Simulation summary

Task: estimate the TM result for V_Ga (q = 0) (14-fold site) in Ga3Rh2Ru in P4/mmm (24-atom simulation cell, with respect to the elemental phases) (remark: doubtful: it includes the strain energy of another functional's geometry).
Answer: defect formation enthalpy ΔH_f 3.20 eV